Computed values

| Compound | Space group | Case | Method | Result |
|---|---|---|---|---|
| Hf₄IrPt₃ | Pmm2 | - | DFT (r2SCAN) | principal EFG component V_zz at the Ir site 26.7 ×10²¹ V/m²; electric field gradient asymmetry η at the iridium nucleus 0.24; magnitude of the Ir quadrupole coupling constant 528 MHz; highest NQR transition frequency for Ir 266 MHz |
| Zr₃CoIr | C2/m | - | DFT (r2SCAN) | magnitude of the Ir quadrupole coupling constant 384 MHz; highest NQR transition frequency for Ir 195 MHz |
| alpha-Na₃PO₄ | - | evaluated at temperature T = 300 K | DFT (r2SCAN) | phonon frequency below which 50% of the heat is carried for a grain size of 100 nm 73 cm^-1; phonon frequency below which 90% of the heat is carried for a grain size of 100 nm 253 cm^-1 |
| NaTa3O8 | Ibam | W on Ta's site, site 8j at 0.24 0.26 0 | r2SCAN with HSE06 band edges | photoluminescence linewidth at 300 K for recombination of a valence-band hole with the defect in charge state 0 0.61 eV |
| AgOsF₆ | R3̄ | Os-189 Mossbauer data | DFT (r2SCAN) | quadrupolar coupling constant at the Os nucleus -0.62 mm/s; principal EFG component V_zz at the Os site -0.88 ×10²¹ V/m²; electric field gradient asymmetry η at the osmium nucleus 0.09 |
| LaPt3AuB | P6/mmm | 197Au Mössbauer spectrum | DFT (r2SCAN) | nuclear quadrupole splitting of Au -2.71 mm/s; principal EFG component V_zz at the Au site -25.5 ×10²¹ V/m²; electric field gradient asymmetry η at the gold nucleus 0.00 |
| Fe₂Co | P3̄m1 | - | r2SCAN+SOC | magnetocrystalline anisotropy energy per unit volume 0.15 MJ/m³; magnetocrystalline anisotropy (MCA) 0.011 meV per magnetic atom; μ₀H_a 0.15 T; theoretical (BH)_max 281 kJ/m³ |
| K2Li2NpS4 | C2/m | - | DFT (r2SCAN) | occupied S 3p band centre relative to the VBM -1.82 eV |
| Ce₂CoGa₉Ge₂ | P4/nmm | - | DFT (r2SCAN) | convex hull distance ΔE_hull 40 meV atom⁻¹ |
| V₃Fe | P4/mmm | - | r2SCAN+SOC | m_orb(Fe) for M ∥ c 0.036 μB; Fe orbital moment for magnetization along the a axis 0.035 μB |
| 2H-WTe₂ | - | fluorine-on-tellurium substitution | DD-RSH-CAM | (+/0) CTL above the VBM 0.45 eV; donor ionization energy (+/0) 0.75 eV; acceptor ionization energy (0/-) 1.19 eV; (0/-) CTL below the CBM 0.01 eV |
| Li₂Nb₂OsIrGa₂ | P4̄m2 | Ir-193 Mossbauer data | DFT (r2SCAN) | nuclear quadrupole splitting of Ir -0.56 mm/s; principal EFG component V_zz at the Ir site -3.61 ×10²¹ V/m²; electric field gradient asymmetry η at the iridium nucleus 0.00 |